Calculated properties

## EuGa2Br8 (space group C2/m, #12), 151Eu Mössbauer spectroscopy
r2SCAN+rVV10 results
Eu IS vs. EuF3: -14.0 mm/s
Eu quadrupole coupling constant: 9.76 mm/s
V_zz at the Eu nucleus: 7.77 ×10²¹ V/m²
η_Q(Eu): 0.94

## Eu2RuH6 (space group Fm-3m, #225), 151Eu Mössbauer spectroscopy
r²SCAN results
Eu IS vs. EuF3: -11.0 mm/s
Eu quadrupole coupling constant: 0.00 mm/s

## Li2EuSiSe4 (space group I-42m, #121), 151Eu Mössbauer spectroscopy
r²SCAN results
Eu IS vs. EuF3: -13.9 mm/s
Eu quadrupole coupling constant: -3.64 mm/s
V_zz at the Eu nucleus: -2.89 ×10²¹ V/m²
η_Q(Eu): 0.00

## BaEu2Si3O10 (space group P21/m), 151Eu Mössbauer spectrum
r²SCAN results
Eu IS vs. EuF3: 2.1 mm/s

## Eu3US6 (space group R-3, #148), 151Eu Mössbauer spectroscopy
r2SCAN+rVV10 results
Eu IS vs. EuF3: -7.4 mm/s
Eu quadrupole coupling constant: -8.91 mm/s
V_zz at the Eu nucleus: -7.09 ×10²¹ V/m²
η_Q(Eu): 0.06

## EuCu4As2 (space group R-3m, #166), 151Eu Mössbauer spectroscopy
r²SCAN results
Eu IS vs. EuF3: -9.4 mm/s
Eu quadrupole coupling constant: -3.75 mm/s
V_zz at the Eu nucleus: -2.98 ×10²¹ V/m²
η_Q(Eu): 0.00

## filled skutterudite EuFe4Sb12, 151Eu Mössbauer spectroscopy
r²SCAN results
Eu IS vs. EuF3: -11.4 mm/s
Eu quadrupole coupling constant: 0.00 mm/s

## EuPd (space group Cmcm), 151Eu Mössbauer spectrum
r²SCAN results
Eu IS vs. EuF3: -5.1 mm/s
Eu quadrupole coupling constant: -2.52 mm/s
V_zz at the Eu nucleus: -2.00 ×10²¹ V/m²
η_Q(Eu): 0.56

## LaEuCuO4 (space group I4mm), 151Eu Mössbauer spectrum
r²SCAN results
Eu IS vs. EuF3: 1.2 mm/s

## Eu3Cu8Sn4 (space group P63mc, #186), 151Eu Mössbauer spectroscopy
r²SCAN results
Eu IS vs. EuF3: -8.5 mm/s
Eu quadrupole coupling constant: 7.30 mm/s
V_zz at the Eu nucleus: 5.81 ×10²¹ V/m²
η_Q(Eu): 0.98

## CsEuMnO3 (space group Cmcm, #63), 151Eu Mössbauer spectroscopy
r²SCAN results
Eu IS vs. EuF3: -1.8 mm/s

## NaEuS2 (space group R-3m, #166), 151Eu Mössbauer spectroscopy
r²SCAN results
Eu IS vs. EuF3: -2.0 mm/s

## La2EuPt3Pb3 (space group Amm2), 151Eu Mössbauer spectrum
r²SCAN results
Eu IS vs. EuF3: -8.2 mm/s
Eu quadrupole coupling constant: 3.57 mm/s
V_zz at the Eu nucleus: 2.84 ×10²¹ V/m²
η_Q(Eu): 0.29

## EuGdAgTe3 (space group P21/m, #11), 151Eu Mössbauer spectroscopy
r2SCAN+rVV10 results
Eu IS vs. EuF3: -12.6 mm/s
Eu quadrupole coupling constant: -6.31 mm/s
V_zz at the Eu nucleus: -5.02 ×10²¹ V/m²
η_Q(Eu): 0.16

## EuRhF6 (space group P-1), 151Eu Mössbauer spectrum
r²SCAN results
Eu IS vs. EuF3: -1.1 mm/s

## EuSi (space group Cmcm, #63), 151Eu Mössbauer spectroscopy
r²SCAN results
Eu IS vs. EuF3: -7.5 mm/s
Eu quadrupole coupling constant: -3.13 mm/s
V_zz at the Eu nucleus: -2.49 ×10²¹ V/m²
η_Q(Eu): 0.28

## SrEu(CN2)Br2 (space group Cm), 151Eu Mössbauer spectrum
r²SCAN results
Eu IS vs. EuF3: -13.6 mm/s
Eu quadrupole coupling constant: 7.47 mm/s
V_zz at the Eu nucleus: 5.94 ×10²¹ V/m²
η_Q(Eu): 0.62

## Fr2EuAgF6 (space group Fm-3m, #225), 151Eu Mössbauer spectroscopy
r²SCAN results
Eu IS vs. EuF3: 1.0 mm/s

## EuGe(PO4)2 (space group C2/m), 151Eu Mössbauer spectrum
r²SCAN results
Eu IS vs. EuF3: -15.7 mm/s
Eu quadrupole coupling constant: -21.48 mm/s
V_zz at the Eu nucleus: -17.1 ×10²¹ V/m²
η_Q(Eu): 0.23

## EuNiAl4Si2 (space group P4/mmm, #123), 151Eu Mössbauer spectroscopy
r²SCAN results
Eu IS vs. EuF3: -9.5 mm/s
Eu quadrupole coupling constant: 7.50 mm/s
V_zz at the Eu nucleus: 5.97 ×10²¹ V/m²
η_Q(Eu): 0.00

## EuSn2P2 (space group R-3m, #166), 151Eu Mössbauer spectroscopy
r2SCAN+rVV10 results
Eu IS vs. EuF3: -9.7 mm/s
Eu quadrupole coupling constant: 3.39 mm/s
V_zz at the Eu nucleus: 2.70 ×10²¹ V/m²
η_Q(Eu): 0.00

## Ba2EuPaO6 (space group P21/c, #14), 151Eu Mössbauer spectroscopy
r²SCAN results
Eu IS vs. EuF3: 2.1 mm/s

## Fr2LiEuAt6 (space group Fm-3m, #225), 151Eu Mössbauer spectroscopy
r2SCAN+rVV10 results
Eu IS vs. EuF3: -5.7 mm/s
Eu quadrupole coupling constant: 0.11 mm/s

## Cs2LiEuI6 (space group Fm-3m), 151Eu Mössbauer spectrum
r2SCAN+rVV10 results
Eu IS vs. EuF3: -4.3 mm/s